Within GAM, Ga$_{6}$P$_{2}$AsSb$_{3}$ [P3m1, #156] is found to have a lowest zone-center optical phonon frequency (negative if imaginary) of 32.92 cm^-1. In3Ga5Se5S3 [P3m1] was studied in rVV10, where its effective mass of electrons equals 0.08 m₀. Mn$_{3}$Al$_{2}$Hf [P4/mmm, #123] (+3.6% shear strain between [100] and [001]) was studied in AM05, where its density of states within about 0.2 eV of the Fermi energy equals 1.064 states/eV per atom, its spin polarization near E$_{F}$ equals -38.11 % and its max. atomic spin moment m$_{s}$ equals 2.768 μB. zeta′-SnAu$_{5}$ (at 20 GPa) was studied in HISS, where its lowest zone-center optical phonon frequency (negative if imaginary) equals 54.39 cm^-1. Zr2LiAu [P4/mmm] (on the lattice of Zr2PdAu) was studied in HSE, where its calculated energy gap equals 0.00 eV. Within B3LYP, Ba4PoTe3 [Pm-3m] (+2.4% biaxial strain in the (001) plane, other dimensions held) is found to have a calculated smallest direct gap of 2.729 eV. Within PET-OMat-S (machine-learned potential), AlOsMoLi [F$\bar{4}$3m, #216] (+1.2% biaxial strain in the (001) plane) (remark: without LO-TO splitting) is found to have a top zone-centre optical mode of 460 cm^-1. Within BEEF-vdW, Cu$_{2}$Br$_{3}$Cl [Pm, #6] (remark: doubtful: it relaxed to a cell whose proportions differ from the given one's by over 8%) is found to have an enthalpy of formation of -0.52 eV per atom. Within GGA-PBEsol, OsNaRbO$_{4}$ [I$\bar{4}$, #82] is found to have a shear modulus (VRH average) of 6.33 GPa, a Young's modulus E in the Hill approximation of 16.84 GPa, an elastic modulus C$_{11}$ of 31.20 GPa, an elastic modulus C$_{12}$ of 7.84 GPa and an elastic modulus C$_{13}$ of 11.41 GPa. Al$_{4}$GeSb$_{2}$Te [I$\bar{4}$2m, #121] was studied in r2SCAN+D3(BJ) (remark: doubtful), where its effective mass of electrons equals 0.27 m₀. CoPd$_{7}$ [Fm$\bar{3}$m, #225] was studied in GGA-PBEsol, where its K$_{0}$ equals 204 GPa. Zr$_{3}$Ge$_{3}$N$_{8}$ [R$\bar{3}$m, #166] was studied in r²SCAN, where its directional harmonic mean hole mass ⟨1/m$_{h}$*⟩⁻¹ equals 0.667 m₀. TaTiRu4Rh2 [P4/mmm] was studied in GGA-PBEsol, where its lowest zone-center optical phonon frequency (negative if imaginary) equals 111.0 cm^-1, its phonon-limited basal-plane resistivity at 300 K equals 15.54 μΩ cm, its 300 K lattice-scattering resistivity along c equals 15.42 μΩ cm, its EPC constant λ equals 0.638 and its electronic mean free path ℓ at 300 K equals 4.825 nm. Within HSE, In$_{4}$CdZn$_{3}$Mg$_{4}$ [P$\bar{4}$3m, #215] is found to have a density of states within about 0.4 eV of the Fermi energy of 0.320 states/eV per atom, a highest zone-center phonon frequency of the computed cell of 210.2 cm^-1 and an energy of mixing ΔE$_{mix}$ (reference states: MgZnIn and MgCdIn, both in space group F$\bar{4}$3m) of 0.692 meV/atom. CrAl3 [I4/mmm] was studied in r2SCAN-L, where its density of states within about 0.4 eV of the Fermi energy equals 0.376 states/eV per atom and its max. atomic spin moment m$_{s}$ equals 2.335 μB. AlAgSc$_{2}$ [P4/mmm, #123] was studied in PET-OMat-S (machine-learned potential), where its K$_{0}$ equals 77 GPa.